Simulation summary

formula, case, theory, remark, shortest Ni-N distance from the solute [Å], shortest Ni-Cu distance from the solute [Å], Bader charge of the Ni solute [e], Hirshfeld magnetic moment of the Ni solute [μB], Voronoi volume of the Ni solute [Å³]
Ni at the coincidence interface of Cu(111) with N-terminated WC-type TaN(0001), "most stable site, one solute atom per 0.66 nm², matched at 4:3 surface cells, rotated by 30°, TaN strained by -0.6% and -0.6%", r2SCAN, "an idealized interface, with no sites tried inside the TaN", 2.00, 2.47, 0.33, 0.00, 10.6